Q: What does r2SCAN+rVV10 give for La2GeBr2 (space group R-3m)?
A: The formation enthalpy is -1.87 eV/atom.

Q: What does SevenNet-l3i5 (machine-learned potential) give for Hf3WCo2Ge3 (space group Amm2)?
A: The formation enthalpy is -0.61 eV/atom.

Q: What does r2SCAN give for Y2Ga3 (space group Cmcm)?
A: The formation enthalpy is -0.78 eV/atom.

Task: estimate the PBEsol result for LiIn2Se3I (space group Cm).
Answer: formation enthalpy -0.73 eV/atom